With transition-state theory with Eckart tunneling on PBE0-D3(BJ)//ωB97X-D3(BJ), we obtain for the gas-phase reaction Si(CH3)3(OCH3) + SiH(OSiH3)3 → Si(CH3)3(Si(OSiH3)3) + CH3OH (second reactant: a molecular model of a hydride; surface modeled: silica) (remark: not checked against measurements) a log10 k_HPL at 100 °C (k in cm³/molecule/s) of -51.3, a log10 k_HPL at 200 °C (k in cm³/molecule/s) of -43.8, a log10 k_HPL at 300 °C (k in cm³/molecule/s) of -38.8 and a log10 k_HPL at 400 °C (k in cm³/molecule/s) of -35.3.
Calculations on the gas-phase oxidative addition Ru(Me-amd)2(CO) + HCl → RuH(Me-amd)2Cl(CO) (Me-amd: N,N'-dimethylacetamidinate) with transition-state theory with Eckart tunneling on ωB97M-V//ωB97X-D3(BJ) (remark: this method missed its lab check on rates; part of the path wasn't followed, so the barrier may be higher; one step's saddle wasn't found in DFT; overstated, as the saddle lies below the reactants; may be far slower at low pressure) yield a log10 k_HPL at 100 °C (k in cm³/molecule/s) of -10.5, a log10 k_HPL at 200 °C (k in cm³/molecule/s) of -11.0, a log10 k_HPL at 300 °C (k in cm³/molecule/s) of -11.3 and a log10 k_HPL at 400 °C (k in cm³/molecule/s) of -11.5.
With transition-state theory with Eckart tunneling on CCSD(T)//ωB97X-D3(BJ), we obtain for the gas-phase reaction CH3CH2OH + cyclo[OSiH2OSiH2OSiH2] → CH3CH2OSiH2OSiH2OSiH2OH (second reactant: a molecular model of a siloxane ring of three Si; surface modeled: silica) (remark: not checked against measurements) a log10 k_HPL at 100 °C (k in cm³/molecule/s) of -27.1, a log10 k_HPL at 200 °C (k in cm³/molecule/s) of -24.4, a log10 k_HPL at 300 °C (k in cm³/molecule/s) of -22.7 and a log10 k_HPL at 400 °C (k in cm³/molecule/s) of -21.4.
With transition-state theory with Eckart tunneling on ωB97M-V//ωB97X-D3(BJ), we obtain for the formation of Zn(CH3CH)(C2H5) and H2O from Zn(C2H5)2 and OH via gas-phase abstraction (remark: in ωB97M-V at 300 °C it's limited by collisions, so only an upper bound; overstated, as the saddle lies below the reactants) a log10 k_HPL at 100 °C (k in cm³/molecule/s) of -9.2, a log10 k_HPL at 200 °C (k in cm³/molecule/s) of -9.2, a log10 k_HPL at 300 °C (k in cm³/molecule/s) of -9.2 and a log10 k_HPL at 400 °C (k in cm³/molecule/s) of -9.3.
Calculations on the gas-phase abstraction Sc(MeCp)3 + H → Sc(cyclo[C(CH2)CHCHCHCH])(MeCp)2 + H2 with transition-state theory with Eckart tunneling on PBE0-D3(BJ)//ωB97X-D3(BJ) (remark: not checked against measurements) yield a log10 k_HPL at 100 °C (k in cm³/molecule/s) of -12.7, a log10 k_HPL at 200 °C (k in cm³/molecule/s) of -12.4, a log10 k_HPL at 300 °C (k in cm³/molecule/s) of -12.1 and a log10 k_HPL at 400 °C (k in cm³/molecule/s) of -11.9.
With transition-state theory with Eckart tunneling on PBE0-D3(BJ)//ωB97X-D3(BJ), we obtain for the gas-phase silylation Al(CH3CH(CH3)O)(CH3)2 + Si2H6 → Al(CH3CH(CH3)O)(SiH3)(CH3) + SiH3CH3 (remark: not checked against measurements) a log10 k_HPL at 100 °C (k in cm³/molecule/s) of -34.2, a log10 k_HPL at 200 °C (k in cm³/molecule/s) of -30.4, a log10 k_HPL at 300 °C (k in cm³/molecule/s) of -27.9 and a log10 k_HPL at 400 °C (k in cm³/molecule/s) of -26.1.
Calculations on the abstraction reaction VOCl3 + H → VOCl2 + HCl in the gas phase with transition-state theory with Eckart tunneling on PW6B95-D3(BJ)//ωB97X-D3(BJ) (remark: not checked against measurements; a lower saddle may exist) yield a log10 k_HPL at 100 °C (k in cm³/molecule/s) of -11.3, a log10 k_HPL at 200 °C (k in cm³/molecule/s) of -10.9, a log10 k_HPL at 300 °C (k in cm³/molecule/s) of -10.7 and a log10 k_HPL at 400 °C (k in cm³/molecule/s) of -10.5.
Calculations on the gas-phase abstraction Ru(C2H5)Cp(CO)2 + NH2 → Ru(C2H4)Cp(CO)2 + NH3 with transition-state theory with Eckart tunneling on ωB97M-V//ωB97X-D3(BJ) (remark: not checked against measurements) yield a log10 k_HPL at 100 °C (k in cm³/molecule/s) of -16.3, a log10 k_HPL at 200 °C (k in cm³/molecule/s) of -15.8, a log10 k_HPL at 300 °C (k in cm³/molecule/s) of -15.4 and a log10 k_HPL at 400 °C (k in cm³/molecule/s) of -15.1.